First-principles data

GaN, Nb incorporated on the Ga sublattice (Nb_Ga), most stable configuration of each charge state | DD-r²SCAN (remark: not checked against measurements) | lowest principal value of the elastic dipole (positive if it expands the crystal) (charge +2, Fermi level at the valence band top): 2.4 eV | middle principal value of the elastic dipole (positive if it expands the crystal) (charge +2, Fermi level at the valence band top): 11.5 eV | highest principal value of the elastic dipole (positive if it expands the crystal) (charge +2, Fermi level at the valence band top): 11.5 eV
4H-SiC, Si-on-C antisite defect complexed with the N interstitial (Si_C–N_i), most stable configuration of each charge state | DD-r²SCAN (remark: not checked against measurements) | lowest principal value of the elastic dipole (positive if it expands the crystal) (charge +1, Fermi level at the valence band top): 6.4 eV | middle principal value of the elastic dipole (positive if it expands the crystal) (charge +1, Fermi level at the valence band top): 29.3 eV | highest principal value of the elastic dipole (positive if it expands the crystal) (charge +1, Fermi level at the valence band top): 44.4 eV
cubic diamond (C), N substitutional complexed with a Sn substitutional (N_C–Sn_C), most stable configuration of each charge state | HSE06 | lowest principal value of the elastic dipole (positive if it expands the crystal) (charge 0): 38.6 eV | middle principal value of the elastic dipole (positive if it expands the crystal) (charge 0): 47.7 eV | highest principal value of the elastic dipole (positive if it expands the crystal) (charge 0): 69.4 eV
monoclinic HfO2 (P21/c), Ca incorporated on the Hf sublattice complexed with N incorporated on the O sublattice (Ca_Hf–N_O), most stable configuration of each charge state | DD-r²SCAN (remark: the supercell may bias an open shell's anisotropy; not checked against measurements) | lowest principal value of the elastic dipole (positive if it expands the crystal) (charge 0): 1.2 eV | middle principal value of the elastic dipole (positive if it expands the crystal) (charge 0): 11.7 eV | highest principal value of the elastic dipole (positive if it expands the crystal) (charge 0): 20.0 eV